Calculated properties

amorphous SiO<sub>2</sub> with 4.1 OH per 100 Å² of surface, reaction O-[C3H9Si]* + WF6 → O-WF5* + [C3H9Si]F at a full inhibitor layer of (dimethylamino)trimethylsilane (bound by SiMe3(NMe2) + H* → SiC3H9* + C2H7N; 2.8 per nm²), surface cell area 1.45 nm², p = 10 Pa by transition-state theory on r2SCAN+rVV10 (remark: not checked against measurements; one patch of a glass that a learned potential made; the slab has a lower form; with estimated vibrations) -> log10 of the net turnover frequency in s⁻¹ at 250 °C, neglecting competing reactions -12.6, log10 of the net turnover frequency in s⁻¹ at 400 °C, neglecting competing reactions -10.0, log10 of the net turnover frequency in s⁻¹ at 550 °C, neglecting competing reactions -8.4
bare Ru(0001), reaction Ru(EtCp)2 → C14H17Ru* + H* (by C-H scission; Ru(EtCp)2 = bis(ethylcyclopentadienyl)ruthenium) at a full inhibitor layer of 1-hexyne (bound by BuCCH → C6H9* + ½ H2; 6.3 per nm²), 1.57 nm² cell, gas at 10 Pa by transition-state theory on r2SCAN+rVV10 (remark: not checked against measurements; a surface atom is drawn up, over an unknown barrier; from a constrained structure, not a true saddle; the final products' energy is unknown; with estimated vibrations) -> log10 of the net turnover frequency in s⁻¹ at 150 °C, neglecting competing reactions -58.4, log10 of the net turnover frequency in s⁻¹ at 250 °C, neglecting competing reactions -47.5, log10 of the net turnover frequency in s⁻¹ at 350 °C, neglecting competing reactions -40.1
clean W(110), reaction HfCl4 → HfCl3* + Cl* at a full inhibitor layer of 1,3-dimethylimidazol-2-ylidene (bound by IMe → C5H7N2* + ½ H2; 3.4 per nm²), less one molecule per cell,, surface cell area 1.48 nm², p = 10 Pa by transition-state theory on optB88-vdW//r2SCAN+rVV10 (remark: not checked against measurements; with estimated vibrations) -> log10 of the net turnover frequency in s⁻¹ at 150 °C, neglecting competing reactions 4.2, log10 of the net turnover frequency in s⁻¹ at 250 °C, neglecting competing reactions 4.1, log10 of the net turnover frequency in s⁻¹ at 350 °C, neglecting competing reactions 3.6
bare C54-TiSi2(001), reaction HfCl4 → HfCl4* (between the inhibitors) at a full inhibitor layer of (dimethylamino)trimethylsilane (bound by SiMe3(NMe2) → SiC3H9* + C2H6N*; 1.3 per nm²), 1.57 nm² cell, gas at 10 Pa by transition-state theory on optB88-vdW//r2SCAN+rVV10 (remark: not checked against measurements; from a constrained structure, not a true saddle; the inhibitors move aside, over an unknown barrier; the slab has a lower form; the top may be a constrained point on the way into the layer; with estimated vibrations) -> log10 of the net turnover frequency in s⁻¹ at 150 °C, neglecting competing reactions 4.1, log10 of the net turnover frequency in s⁻¹ at 250 °C, neglecting competing reactions 4.0, log10 of the net turnover frequency in s⁻¹ at 350 °C, neglecting competing reactions 2.7
a-Al<sub>2</sub>O<sub>3</sub> (7.2 OH/nm²) after the reaction O-H* + Ru(tmm)(CO)<sub>3</sub> → O-Ru(CO)<sub>3</sub>(tmm·H)*, reaction Ru(CO)3(tmm·H)* + H2 → Ru(CO)2(tmm·H)(H2)* + CO, surface cell area 1.11 nm², p = 10 Pa by transition-state theory on rev-vdW-DF2//r2SCAN+rVV10 (remark: not checked against measurements; a higher saddle may lie on the way; a lower path may exist; one patch of a glass that a learned potential made; the ligand could probably leave far faster unaided; the precursor's own reaction is doubtful; the saddle covers only part of the step; the saddle may be that of another motion; the slab has a lower form; with estimated vibrations) -> log10 of the net turnover frequency in s⁻¹ at 150 °C, neglecting competing reactions -10.1, log10 of the net turnover frequency in s⁻¹ at 250 °C, neglecting competing reactions -7.0, log10 of the net turnover frequency in s⁻¹ at 350 °C, neglecting competing reactions -4.9, log10 of the net turnover frequency in s⁻¹ at 450 °C, neglecting competing reactions -3.4
amorphous TiO<sub>2</sub> with 4.1 OH per 100 Å² of surface, reaction O-H* + HfCl4 → O-HfCl3* + HCl at a full inhibitor layer of acetylacetone (enol) (bound by Hacac + OH* → C5H7O2* + H2O; 2.0 per nm²), less one molecule per cell,, surface cell area 1.46 nm², p = 10 Pa by transition-state theory on rev-vdW-DF2//r2SCAN+rVV10 (remark: not checked against measurements; one patch of a glass that a learned potential made; with estimated vibrations) -> log10 of the net turnover frequency in s⁻¹ at 150 °C, neglecting competing reactions 4.0, log10 of the net turnover frequency in s⁻¹ at 250 °C, neglecting competing reactions 4.1, log10 of the net turnover frequency in s⁻¹ at 350 °C, neglecting competing reactions 3.9
β-Si3N4(0001) with 6.0 OH and 6.0 NH per nm², reaction O-H* + Ru(tmm)(CO)3 → O-Ru(CO)3(tmm·H)* (Ru(tmm)(CO)3 = tricarbonyl(trimethylenemethane)ruthenium) at a full inhibitor layer of bis(dimethylamino)dimethylsilane (bound by SiMe2(NMe2)2 + H* → SiC4H12N* + C2H7N; 2.0 per nm²), 1.50 nm² cell, gas at 10 Pa by transition-state theory on ωB97M-V//r2SCAN+rVV10 (remark: not checked against measurements; a structure isn't fully relaxed; from a constrained structure, not a true saddle; the final products' energy is unknown; the slab has a lower form; with estimated vibrations) -> log10 of the net turnover frequency in s⁻¹ at 150 °C, neglecting competing reactions -43.6, log10 of the net turnover frequency in s⁻¹ at 250 °C, neglecting competing reactions -35.5, log10 of the net turnover frequency in s⁻¹ at 350 °C, neglecting competing reactions -29.9
clean Mo(110), reaction MoO2(acac)2 → C10H13MoO6* + H* (by C-H scission; MoO2(acac)2 = bis(acetylacetonato)dioxomolybdenum) at a full inhibitor layer of acetylacetone (enol) (bound by Hacac → C5H7O2* + ½ H2; 3.3 per nm²), surface cell area 1.54 nm², p = 10 Pa by transition-state theory on rev-vdW-DF2//r2SCAN+rVV10 (remark: not checked against measurements; a product has no bond to the surface, and might desorb; an unconfirmed saddle; with estimated vibrations) -> log10 of the net turnover frequency in s⁻¹ at 150 °C, neglecting competing reactions -20.8, log10 of the net turnover frequency in s⁻¹ at 250 °C, neglecting competing reactions -17.8, log10 of the net turnover frequency in s⁻¹ at 350 °C, neglecting competing reactions -15.8
clean (100) surface of TiN, reaction [C5H4N]* + MoCl5 → Cl* + [C5H4N]MoCl4* at a full inhibitor layer of pyridine (bound by pyridine → C5H4N* + ½ H2; 4.5 per nm²), surface cell area 1.78 nm², p = 10 Pa by transition-state theory on r2SCAN+rVV10 (remark: not checked against measurements; a structure isn't fully relaxed; each molecule is taken to wait as the bound ion; from a constrained structure, not a true saddle; its electronic state is in doubt; the adsorbed precursor is ionized, so this holds only at about one per cell; the final products' energy is unknown; with estimated vibrations) -> log10 of the net turnover frequency in s⁻¹ at 250 °C, neglecting competing reactions -24.3, log10 of the net turnover frequency in s⁻¹ at 400 °C, neglecting competing reactions -16.4, log10 of the net turnover frequency in s⁻¹ at 550 °C, neglecting competing reactions -11.3
hydroxylated ZrO<sub>2</sub>(-111) in the monoclinic phase, with 4.5 bridging OH/nm², reaction aniline → NHPh* + H* (by N-H scission), surface cell area 1.33 nm², p = 10 Pa by transition-state theory on rev-vdW-DF2//r2SCAN+rVV10 (remark: this method missed its lab check on sticking probabilities; includes a rearrangement of the surface; the product can fall back, so it assumes a further step that takes 1 s; with estimated vibrations) -> log10 of the net turnover frequency in s⁻¹ at 150 °C, neglecting competing reactions -9.6, log10 of the net turnover frequency in s⁻¹ at 250 °C, neglecting competing reactions -8.3, log10 of the net turnover frequency in s⁻¹ at 350 °C, neglecting competing reactions -9.1, log10 of the net turnover frequency in s⁻¹ at 450 °C, neglecting competing reactions -9.8
clean Cu(111), reaction Ti(NMe2)4 → Ti(NMe2)3* + NMe2* (Ti(NMe2)4 = tetrakis(dimethylamido)titanium), surface cell area 0.88 nm², p = 10 Pa by transition-state theory on rev-vdW-DF2//r2SCAN+rVV10 (remark: this method missed its lab check on sticking probabilities; crowded by its periodic images; the product can fall back, so it assumes a further step that takes 1 s) -> log10 of the net turnover frequency in s⁻¹ at 150 °C, neglecting competing reactions -7.8, log10 of the net turnover frequency in s⁻¹ at 250 °C, neglecting competing reactions -9.6, log10 of the net turnover frequency in s⁻¹ at 350 °C, neglecting competing reactions -10.7, log10 of the net turnover frequency in s⁻¹ at 450 °C, neglecting competing reactions -11.6
bare Ge(100), with buckled dimers (p(2×2)), reaction SnCl4 → SnCl3* + Cl*, 1.28 nm² cell, gas at 10 Pa by transition-state theory on r2SCAN+rVV10 (remark: this method missed its lab check on sticking probabilities; a lower path may exist; an upper limit; no saddle was found; with estimated vibrations) -> log10 of the net turnover frequency in s⁻¹ at 150 °C, neglecting competing reactions 4.2, log10 of the net turnover frequency in s⁻¹ at 250 °C, neglecting competing reactions 4.2, log10 of the net turnover frequency in s⁻¹ at 350 °C, neglecting competing reactions 4.1, log10 of the net turnover frequency in s⁻¹ at 450 °C, neglecting competing reactions 4.1
amorphous HfO2 with 6.7 OH per nm², reaction O-H* + HfCp2Me2 → O-Hf(C5H5)2Me* + CH4 (HfCp2Me2 = bis(cyclopentadienyl)dimethylhafnium) at a full inhibitor layer of acetic acid (bound by AcOH + OH* → C2H3O2* + H2O; 6.7 per nm²), less one molecule per cell,, 1.19 nm² cell, gas at 10 Pa by transition-state theory on HSE06-D3(BJ)//r2SCAN+rVV10 (remark: not checked against measurements; a surface atom is drawn up, over an unknown barrier; an unconfirmed saddle; one patch of a glass that a learned potential made; with estimated vibrations) -> log10 of the net turnover frequency in s⁻¹ at 150 °C, neglecting competing reactions -12.0, log10 of the net turnover frequency in s⁻¹ at 250 °C, neglecting competing reactions -10.2, log10 of the net turnover frequency in s⁻¹ at 350 °C, neglecting competing reactions -8.9